Computed values

According to r2SCAN + a Boltzmann size-effect model, PtMo (#51) ((011)-oriented single crystal, current in the (011) plane at 90° to [100], completely diffuse boundary scattering at the surfaces) (remark: not checked against measurements; its bulk resistivity comes from a calculation that missed its lab check) has a thin-film resistivity at 295 K and 5 nm thickness of 49.4 μΩ-cm, a thin-film resistivity at 295 K and 10 nm thickness of 38.9 μΩ-cm and a thin-film resistivity at 295 K and 20 nm thickness of 33.4 μΩ-cm. At the r2SCAN + a Boltzmann size-effect model level, AlRhLi₂ (#216) (J ∥ [11̄0] on (110), single crystal, Fuchs-Sondheimer-type diffuse surfaces with p = 0) (remark: not checked against measurements; its bulk resistivity comes from a calculation that missed its lab check) shows a thin-film resistivity at 295 K and 5 nm thickness of 12.8 μΩ-cm, a thin-film resistivity at 295 K and 10 nm thickness of 10.3 μΩ-cm and a thin-film resistivity at 295 K and 20 nm thickness of 8.88 μΩ-cm. At the r2SCAN + a Boltzmann size-effect model level, AlTi₂N MAX phase (grain-boundary-free, perfectly rough surfaces (p = 0), orientationally averaged) (remark: not checked against measurements; its bulk resistivity comes from a calculation that missed its lab check) shows a thin-film resistivity at 295 K and 5 nm thickness of 32.2 μΩ-cm, a thin-film resistivity at 295 K and 10 nm thickness of 25.3 μΩ-cm, a thin-film resistivity at 295 K and 20 nm thickness of 21.7 μΩ-cm and a thin-film resistivity at 295 K and 50 nm thickness of 19.6 μΩ-cm. At the PBEsol + a Boltzmann size-effect model level, Cu₂YSi₂ (#139) (grain-boundary-free, perfectly rough surfaces (p = 0), orientationally averaged) (remark: not checked against measurements; its bulk resistivity comes from a calculation that missed its lab check) shows a thin-film resistivity at 295 K and 5 nm thickness of 23.2 μΩ-cm, a thin-film resistivity at 295 K and 10 nm thickness of 16.5 μΩ-cm, a thin-film resistivity at 295 K and 20 nm thickness of 12.9 μΩ-cm and a thin-film resistivity at 295 K and 50 nm thickness of 10.6 μΩ-cm.